First-principles data

According to DFT (r2SCAN), SrNiPu2N4 (Cmcm) has a 4d-projected local density of states at the Fermi level per eV per strontium atom of 0.076, a 3d-projected local density of states at the Fermi level per eV per nickel atom of 0.55, a 6d-projected local density of states at the Fermi level per eV per plutonium atom of 0.094, a 5f-projected local density of states at the Fermi level per eV per plutonium atom of 0.85 and a 2p-projected local density of states at the Fermi level per eV per nitrogen atom of 0.080.
According to DFT (r2SCAN), Zr₄FeN₂ (Cmcm, no. 63) has a 4d-projected local density of states at the Fermi level per eV per zirconium atom of 0.43, a 3d-projected local density of states at the Fermi level per eV per iron atom of 0.71 and a 2p-projected local density of states at the Fermi level per eV per nitrogen atom of 0.073.
According to DFT (r2SCAN), Ca2RhPtZn (Imm2) has a 3d-projected local density of states at the Fermi level per eV per calcium atom of 0.20, a 4d-projected local density of states at the Fermi level per eV per rhodium atom of 0.39, a 5d-projected local density of states at the Fermi level per eV per platinum atom of 0.15 and a 3d-projected local density of states at the Fermi level per eV per zinc atom of 0.012.
At the DFT (r2SCAN) level, LiPd2Al4 (R-3m) shows a 4d-projected local density of states at the Fermi level per eV per palladium atom of 0.14 and a 3p-projected local density of states at the Fermi level per eV per aluminum atom of 0.36.
At the DFT (r2SCAN) level, CaCu₂P₄ (Fddd, no. 70) shows a 3d-projected local density of states at the Fermi level per eV per calcium atom of 0.089, a 3d-projected local density of states at the Fermi level per eV per copper atom of 0.060 and a 3p-projected local density of states at the Fermi level per eV per phosphorus atom of 0.14.
According to DFT (r2SCAN), La₃CuSi₂ (Pnma, no. 62) has a 5d-projected local density of states at the Fermi level per eV per lanthanum atom of 0.67, a 4f-projected local density of states at the Fermi level per eV per lanthanum atom of 0.056, a 3d-projected local density of states at the Fermi level per eV per copper atom of 0.075 and a 3p-projected local density of states at the Fermi level per eV per silicon atom of 0.15.
At the r²SCAN+rVV10 level, Na₂Ag₂UTe₄ (C2/m, no. 12) shows a 4d-projected local density of states at the Fermi level per eV per silver atom of 0.016, a 6d-projected local density of states at the Fermi level per eV per uranium atom of 0.046, a 5f-projected local density of states at the Fermi level per eV per uranium atom of 1.69, a 5s-projected local density of states at the Fermi level per eV per tellurium atom of 0.002 and a 5p-projected local density of states at the Fermi level per eV per tellurium atom of 0.12.
According to DFT (r2SCAN), CaMgAuAl (Amm2) has a 3d-projected local density of states at the Fermi level per eV per calcium atom of 0.38, a 5d-projected local density of states at the Fermi level per eV per gold atom of 0.047 and a 3p-projected local density of states at the Fermi level per eV per aluminum atom of 0.39.
According to DFT (r2SCAN), La₂MgP₂ (P4/mbm, no. 127) has a 5d-projected local density of states at the Fermi level per eV per lanthanum atom of 0.17, a 4f-projected local density of states at the Fermi level per eV per lanthanum atom of 0.026 and a 3p-projected local density of states at the Fermi level per eV per phosphorus atom of 0.052.
According to DFT (r2SCAN), LiSrPu2N4 (Cmcm) has a 4d-projected local density of states at the Fermi level per eV per strontium atom of 0.025, a 6d-projected local density of states at the Fermi level per eV per plutonium atom of 0.028, a 5f-projected local density of states at the Fermi level per eV per plutonium atom of 0.61 and a 2p-projected local density of states at the Fermi level per eV per nitrogen atom of 0.070.
At the DFT (r2SCAN) level, CoFeN₂ (R3m, no. 160) shows a 3d-projected local density of states at the Fermi level per eV per cobalt atom of 0.84, a 3d-projected local density of states at the Fermi level per eV per iron atom of 0.63 and a 2p-projected local density of states at the Fermi level per eV per nitrogen atom of 0.25.
At the DFT (r2SCAN) level, Ba6RhAu2S (R3) shows a 5d-projected local density of states at the Fermi level per eV per barium atom of 0.79, a 4d-projected local density of states at the Fermi level per eV per rhodium atom of 0.15, a 5d-projected local density of states at the Fermi level per eV per gold atom of 0.022 and a 3p-projected local density of states at the Fermi level per eV per sulfur atom of 0.11.
At the DFT (r2SCAN) level, HfTi₂Ni₃PdAs₄ (Pm, no. 6) shows a 5d-projected local density of states at the Fermi level per eV per hafnium atom of 0.15, a 3d-projected local density of states at the Fermi level per eV per titanium atom of 0.34, a 3d-projected local density of states at the Fermi level per eV per nickel atom of 0.14, a 4d-projected local density of states at the Fermi level per eV per palladium atom of 0.073, a 4s-projected local density of states at the Fermi level per eV per arsenic atom of 0.003 and a 4p-projected local density of states at the Fermi level per eV per arsenic atom of 0.055.
According to DFT (r2SCAN), CaLa₂Pd₃ (P4/mmm, no. 123) has a 3d-projected local density of states at the Fermi level per eV per calcium atom of 0.35, a 5d-projected local density of states at the Fermi level per eV per lanthanum atom of 0.75, a 4f-projected local density of states at the Fermi level per eV per lanthanum atom of 0.089 and a 4d-projected local density of states at the Fermi level per eV per palladium atom of 0.13.
According to DFT (r2SCAN), Y₅Ir₄Sn (P4/mmm, no. 123) has a 4d-projected local density of states at the Fermi level per eV per yttrium atom of 0.23, a 5d-projected local density of states at the Fermi level per eV per iridium atom of 0.31, a 5s-projected local density of states at the Fermi level per eV per tin atom of 0.048 and a 5p-projected local density of states at the Fermi level per eV per tin atom of 0.28.
At the DFT (r2SCAN) level, TiTaCAs (P-3m1) shows a 3d-projected local density of states at the Fermi level per eV per titanium atom of 0.44, a 5d-projected local density of states at the Fermi level per eV per tantalum atom of 0.18, a 2p-projected local density of states at the Fermi level per eV per carbon atom of 0.030, a 4s-projected local density of states at the Fermi level per eV per arsenic atom of 0.006 and a 4p-projected local density of states at the Fermi level per eV per arsenic atom of 0.060.
At the DFT (r2SCAN) level, Ba₄GaAl₃ (Pmm2, no. 25) shows a 5d-projected local density of states at the Fermi level per eV per barium atom of 0.74, a 4s-projected local density of states at the Fermi level per eV per gallium atom of 0.024, a 4p-projected local density of states at the Fermi level per eV per gallium atom of 0.72 and a 3p-projected local density of states at the Fermi level per eV per aluminum atom of 0.70.
At the DFT (r2SCAN) level, Ca₃Au₃Si (C2/m, no. 12) shows a 3d-projected local density of states at the Fermi level per eV per calcium atom of 0.37, a 5d-projected local density of states at the Fermi level per eV per gold atom of 0.071 and a 3p-projected local density of states at the Fermi level per eV per silicon atom of 0.68.
At the DFT (r2SCAN) level, NaSnS2 (R-3m) shows a 5s-projected local density of states at the Fermi level per eV per tin atom of 0.79, a 5p-projected local density of states at the Fermi level per eV per tin atom of 0.029 and a 3p-projected local density of states at the Fermi level per eV per sulfur atom of 0.67.
According to DFT (r2SCAN), TiAgAl₆ (P-6m2, no. 187) has a 3d-projected local density of states at the Fermi level per eV per titanium atom of 1.20, a 4d-projected local density of states at the Fermi level per eV per silver atom of 0.050 and a 3p-projected local density of states at the Fermi level per eV per aluminum atom of 0.19.
At the DFT (r2SCAN) level, Ru₄Al₃Si (P4/mmm, no. 123) shows a 4d-projected local density of states at the Fermi level per eV per ruthenium atom of 1.04, a 3p-projected local density of states at the Fermi level per eV per aluminum atom of 0.15 and a 3p-projected local density of states at the Fermi level per eV per silicon atom of 0.099.
According to DFT (r2SCAN), NbMoZn₄ (F-43m, no. 216) has a 4d-projected local density of states at the Fermi level per eV per niobium atom of 0.58, a 4d-projected local density of states at the Fermi level per eV per molybdenum atom of 0.86 and a 3d-projected local density of states at the Fermi level per eV per zinc atom of 0.018.
At the r²SCAN+rVV10 level, Na₃MnPu₂Se₆ (C2/m, no. 12) shows a 3d-projected local density of states at the Fermi level per eV per manganese atom of 0.048, a 6d-projected local density of states at the Fermi level per eV per plutonium atom of 0.047, a 5f-projected local density of states at the Fermi level per eV per plutonium atom of 1.38 and a 4p-projected local density of states at the Fermi level per eV per selenium atom of 0.084.
According to DFT (r2SCAN), Sr2Pd6ZnSi (C2/m) has a 4d-projected local density of states at the Fermi level per eV per strontium atom of 0.19, a 4d-projected local density of states at the Fermi level per eV per palladium atom of 0.16, a 3d-projected local density of states at the Fermi level per eV per zinc atom of 0.007 and a 3p-projected local density of states at the Fermi level per eV per silicon atom of 0.63.
According to DFT (r2SCAN), Pd4Ag3Sb (I4/mmm) has a 4d-projected local density of states at the Fermi level per eV per palladium atom of 0.26, a 4d-projected local density of states at the Fermi level per eV per silver atom of 0.055, a 5s-projected local density of states at the Fermi level per eV per antimony atom of 0.083 and a 5p-projected local density of states at the Fermi level per eV per antimony atom of 0.54.
According to DFT (r2SCAN), SrCu2In3 (Cmcm) has a 4d-projected local density of states at the Fermi level per eV per strontium atom of 0.31, a 3d-projected local density of states at the Fermi level per eV per copper atom of 0.060, a 5s-projected local density of states at the Fermi level per eV per indium atom of 0.019 and a 5p-projected local density of states at the Fermi level per eV per indium atom of 0.22.
According to DFT (r2SCAN), Ca3Zn3Al (C2/m) has a 3d-projected local density of states at the Fermi level per eV per calcium atom of 0.58, a 3d-projected local density of states at the Fermi level per eV per zinc atom of 0.007 and a 3p-projected local density of states at the Fermi level per eV per aluminum atom of 0.50.
At the DFT (r2SCAN) level, Sc3Cu3GeSi2 (P-62m) shows a 3d-projected local density of states at the Fermi level per eV per scandium atom of 0.32, a 3d-projected local density of states at the Fermi level per eV per copper atom of 0.042, a 4s-projected local density of states at the Fermi level per eV per germanium atom of 0.003, a 4p-projected local density of states at the Fermi level per eV per germanium atom of 0.14 and a 3p-projected local density of states at the Fermi level per eV per silicon atom of 0.071.
According to DFT (r2SCAN), Ca₂MnRh₄Ge₃ (P-4m2, no. 115) has a 3d-projected local density of states at the Fermi level per eV per calcium atom of 0.25, a 3d-projected local density of states at the Fermi level per eV per manganese atom of 0.24, a 4d-projected local density of states at the Fermi level per eV per rhodium atom of 0.35, a 4s-projected local density of states at the Fermi level per eV per germanium atom of 0.053 and a 4p-projected local density of states at the Fermi level per eV per germanium atom of 0.34.
According to DFT (r2SCAN), Y₃AgCd₃Ga₂ (P-62m, no. 189) has a 4d-projected local density of states at the Fermi level per eV per yttrium atom of 0.61, a 4d-projected local density of states at the Fermi level per eV per silver atom of 0.025, a 4d-projected local density of states at the Fermi level per eV per cadmium atom of 0.010, a 4s-projected local density of states at the Fermi level per eV per gallium atom of 0.008 and a 4p-projected local density of states at the Fermi level per eV per gallium atom of 0.34.
According to DFT (r2SCAN), Ca₂Pt₃AlGe₄ (P-4m2, no. 115) has a 3d-projected local density of states at the Fermi level per eV per calcium atom of 0.29, a 5d-projected local density of states at the Fermi level per eV per platinum atom of 0.30, a 3p-projected local density of states at the Fermi level per eV per aluminum atom of 0.16, a 4s-projected local density of states at the Fermi level per eV per germanium atom of 0.065 and a 4p-projected local density of states at the Fermi level per eV per germanium atom of 0.41.
At the DFT (r2SCAN) level, Ca₃Rh₂Pt₂Ge₄ (Immm, no. 71) shows a 3d-projected local density of states at the Fermi level per eV per calcium atom of 0.25, a 4d-projected local density of states at the Fermi level per eV per rhodium atom of 0.30, a 5d-projected local density of states at the Fermi level per eV per platinum atom of 0.30, a 4s-projected local density of states at the Fermi level per eV per germanium atom of 0.039 and a 4p-projected local density of states at the Fermi level per eV per germanium atom of 0.42.